MgZnSi2O6 in C2/c / GGA-PBEsol (remark: without LO-TO splitting) / highest Γ-point phonon frequency: 1037 cm-1